DFT results

Q: What does r2SCAN ΔSCF on r2SCAN+rVV10 geometries give for a surface Ti atom (bonded to 5 O, and to O of the adsorbate; 2.6 Å below the adsorbate-free surface's top heavy atom) beside intact adsorbed MeOH on chlorinated rutile TiO2(110), with 2.6 terminal Cl and 2.6 bridging Cl per nm² (adsorbed at a surface density of 0.87 × 10¹⁴ per cm²) (remark: its lab check passed, but had no case like this; its calibration, in a metal, may not carry over; less sure, as electrons probably drifted into a level that the hole pulls down; less sure for a transition metal in a compound)?
A: The Ti 2p3/2 binding energy (referenced to the vacuum level of the adsorbate-free surface, calibrated to one measured line) is 464.46 eV.